DFT results

gas-phase ion-pair formation e⁻ + Ru(CO)3(NMe3) → Ru(CO)2(NMe3)⁻ + CO⁺ + e⁻ by r2SCAN-D4//ωB97X-D3(BJ) (remark: not checked against measurements) => thermochemical threshold energy at 0 K 15.02 eV
Cl-loss channel forming IrO⁻ in DEA to gaseous IrOCl by ωB97M-V//ωB97X-D3(BJ) (remark: not checked against measurements) => thermochemical threshold energy at 0 K 2.11 eV
H-loss channel forming BI2⁻ in DEA to gaseous BHI2 by r2SCAN-D4//ωB97X-D3(BJ) (remark: not checked against measurements) => thermochemical threshold energy at 0 K 2.40 eV
the gas-phase dissociative electron attachment e⁻ + i-C3F7OCH3 → CH3OC(CF3)2⁻ + F, parent molecule: heptafluoroisopropyl methyl ether by ωB97M-V//ωB97X-D3(BJ) (remark: not checked against measurements) => thermochemical threshold energy at 0 K 2.52 eV
H atom loss on electron ionization of gaseous SiH2(C2H4) leaving a rearranged SiH(C2H4)⁺ cation and 2 free electrons by PBE0-D3(BJ)//ωB97X-D3(BJ) (remark: not checked against measurements) => thermochemical threshold energy at 0 K 10.60 eV
gas-phase dissociative electron attachment e⁻ + GeH3Et → GeH2Et + H⁻ by CCSD(T)//ωB97X-D3(BJ) (remark: not checked against measurements) => thermochemical threshold energy at 0 K 2.90 eV
gas-phase EI fragmentation pathway Hf(SiCl3)Cl3 + e⁻ → [HfCl3]⁺ + SiCl3 + 2e⁻ by r2SCAN-D4//ωB97X-D3(BJ) (remark: not checked against measurements) => thermochemical threshold energy at 0 K 10.36 eV
gas-phase ion-pair formation e⁻ + GeH(OMe) → Ge(OMe)⁺ + H⁻ + e⁻ by CCSD(T)//ωB97X-D3(BJ) (remark: not checked against measurements) => thermochemical threshold energy at 0 K 8.67 eV
dissociative electron capture by gaseous SiCl(OH)3 to form the SiCl(OH)2⁻ anion and neutral OH by CCSD(T)//ωB97X-D3(BJ) (remark: not checked against measurements) => thermochemical threshold energy at 0 K 3.77 eV
dissociative (e,2e) reaction of gas-phase NbOF3 leading to neutral NbOF2 and the F⁺ ion by PBE0-D3(BJ)//ωB97X-D3(BJ) (remark: not checked against measurements) => thermochemical threshold energy at 0 K 23.54 eV
dissociative electron attachment to gas-phase Co(SiH3) giving Co⁻ + SiH3 by ωB97M-V//ωB97X-D3(BJ) (remark: not checked against measurements) => thermochemical threshold energy at 0 K 1.67 eV
the gas-phase dissociative ionization e⁻ + ZnMe(NCO) → Zn(NCO)⁺ + CH3 + 2 e⁻ by r2SCAN-D4//ωB97X-D3(BJ) (remark: not checked against measurements) => thermochemical threshold energy at 0 K 12.15 eV